Calculated properties

G0W0@ωB97X-D3(BJ)//ωB97X-D3(BJ) gives gaseous ScOCl (name: chlorooxoscandium) (remark: not checked against measurements) a binding energy of occupied level 1 (counted from the highest, with levels of like energy grouped) of 10.3 eV, a binding energy of occupied level 2 (counted from the highest, with levels of like energy grouped) of 10.8 eV, a binding energy of occupied level 3 (counted from the highest, with levels of like energy grouped) of 10.9 eV, a binding energy of occupied level 4 (counted from the highest, with levels of like energy grouped) of 11.3 eV, a binding energy of occupied level 5 (counted from the highest, with levels of like energy grouped) of 12.0 eV and a binding energy of occupied level 6 (counted from the highest, with levels of like energy grouped) of 23.3 eV.
ωB97M-V/SMD//B3LYP-D4 predicts that aqueous-phase Si–O bond scission by H₃PO₄ + H₃O⁺ in the SiO₂ model cluster Si(OH)₃-OSi(OH)₃ (3 more waters included explicitly, 1 mol dm⁻³ etchant with its components already associated, proceeds associatively) (remark: this method missed its lab check) has an electronic energy of the reactant complex relative to the separated reactants of -71.2 kJ/mol, an electronic energy of the first transition state relative to the separated reactants (Si-O forms and H transfer) of -21.4 kJ/mol and an electronic energy of the second transition state relative to the separated reactants (Si-O breaks and 2 H transfers) of -5.8 kJ/mol.
ωB97X-D3(BJ) predicts that the gas-phase reaction Rh(hfac)(CO)₂ + HCl → RhH(hfac)Cl(CO)₂ (hfac: hexafluoroacetylacetonate) has an activation entropy at 298 K and 1 bar (from separated reactants, singlet path) of -134.9 J/(mol K) and a zero-point contribution to the activation enthalpy (from separated reactants, singlet path) of -0.8 kJ/mol.
LDA on r2SCAN+rVV10 geometries predicts that a shorted MIM capacitor with a wurtzite Al₀.₆₇Sc₀.₃₃N(0001) dielectric and W(110) electrodes (10-cation-layer monodomain film, minority cations ordered in zigzag chains, sharp interfaces, bcc W electrodes strained to the film lattice) (remark: the same calculation in HSE06 missed its lab check) has an electron barrier (interface that the polarization points away from) of 0.71 eV, an electron barrier (interface that the polarization points toward) of 1.17 eV, a hole barrier (interface that the polarization points away from) of 2.09 eV and a hole barrier (interface that the polarization points toward) of 1.63 eV.
HSE06 on r2SCAN geometries predicts that an In atom (bonded to 5 O; 2.55 Å from the defect) at an O vacancy holding one H (charge +1; as H on metal; the missing O was bonded to 3 Ga; nearest metals Ga at 1.6 Å, Ga at 2.8 Å, Ga at 2.9 Å, In at 3.1 Å and Ga at 3.5 Å) in amorphous oxide of In and Ga in the atomic ratio 1:2 (remark: such values missed their lab check, which had only other elements; a learned potential made the glass) has a quadrupole coupling C_Q of ¹¹⁵In of 352 MHz.
r2SCAN+rVV10 predicts that the reaction Ta-N + H2 → Ta-H + H-N of one molecule with one Ta-N bond in non-crystalline Ta₃N₅ (lowest-lying among such bonds considered) (remark: barely checked against measurements; a learned potential made the glass; probably about 0.2 eV too low, to judge by coupled cluster on molecules; the search is unsure in glasses with a metal; the attacked bond doesn't fully break) has a transition-state energy (relative to the free gas and the empty glass) of 0.71 eV.
r2SCAN-D4/SMD//B3LYP-D4 gives the aqueous oxidation of the Si-Sb bond of SiH2(OH)-SbH2 (a cluster model of antimony-doped silicon) by H2O2 with HF (one-step oxidation mechanism, with 3 additional explicit waters, etchant as a preformed complex at 1 M) (remark: this method missed its lab check) a Gibbs energy barrier at 25 °C (largest rise from the reactants or any minimum reached first) of 57.4 kJ/mol and a log10 of the Eyring rate per bond in s⁻¹ (25 °C, 1 mol/L of preassociated etchant) of 2.7.
DD-RSH-CAM gives interstitial Ru in Al2SbAs in P-4m2 (an ordered alloy) (remark: a lower state may be missing; this method missed its lab check) a lowest stable charge of 0.00 e.
transition-state theory on RPBE with r2SCAN+rVV10's prefactor gives isolated Ag(ads) at step B (triangular microfacet) of Mg(0001) (remark: the same calculation in r2SCAN+rVV10 missed its lab check on barriers; the adatom is metastable, as it's lower once it enters or rearranges the surface; only a scale, as the barrier is under 3 kT) a rate per path of hopping on the terrace (25 °C) of 2.6e+11 s⁻¹, a rate per path of hopping on the terrace (100 °C) of 3.6e+11 s⁻¹, a rate per path of hopping on the terrace (250 °C) of 5.2e+11 s⁻¹ and a rate per path of hopping on the terrace (400 °C) of 6.4e+11 s⁻¹.
r2SCAN+rVV10 predicts that a shorted MIM capacitor with a wurtzite Al₀.₆₇Sc₀.₃₃N(0001) dielectric and Pt(111) electrodes (8 cation planes thick, ordered alloy with zigzag chains of the rarer cation, fcc Pt strained to fit the film, abrupt single-domain model, with 1 N removed and 1 O added for each outermost cation at its top interface, polarized toward the top interface, at the interface that the polarization points away from) (remark: not checked against measurements) has an areal density of contacts from the film's Al to the electrode's Pt of 21.7 per nm², a shortest length of contacts from the film's Al to the electrode's Pt of 2.99 Å and a mean length of contacts from the film's Al to the electrode's Pt of 3.03 Å.
r2SCAN gives an O atom (bonded to 2 In and 2 Zn; 3.82 Å from the defect) at an O vacancy with one H 4.0 Å away (charge -1; as H on metal; the missing O was bonded to 4 Zn; the metals nearest to the vacant site are In at 1.9 Å, Zn at 2.0 Å, Zn at 2.0 Å, Zn at 2.0 Å and In at 3.2 Å) in amorphous oxide of In and Zn in the atomic ratio 1:5 (remark: such values missed their lab check; a learned potential made the glass; it may ionize in a larger cell; metals trap two of the electrons, and in HSE06 such forms are almost never as stable as charge +1; the sign means little, as η is near 1) a quadrupole coupling C_Q of ¹⁷O of -2.81 MHz and a field-gradient asymmetry η of 0.98.
DD-r2SCAN predicts that a boron-on-silicon substitution adjacent to a vanadium-on-silicon substitution in 4H-silicon carbide (global-minimum configuration found for each charge state) (remark: not checked against measurements) has a relaxation volume (charge -1, Fermi level at the valence band top) of -2.4 Å³, a relaxation volume (charge -1, Fermi level at the conduction band bottom) of -2.9 Å³, a slope of the formation energy with tensile biaxial strain in the (001) plane (charge -1, Fermi level at the valence band top) of 70 meV/%, a slope of the formation energy with tensile strain under uniaxial stress along [100] (charge -1, Fermi level at the valence band top, minimum over orientations) of 19 meV/% and a slope of the formation energy with tensile strain under uniaxial stress along [100] (charge -1, Fermi level at the valence band top, maximum over orientations) of 41 meV/%.